Crystal & Space group & Functional & Formation enthalpy [eV/atom] \\
\hline
Cd$_3$Hg$_2$Se$_7$Zn$_2$ & R3m & PBEsol & -0.47 \\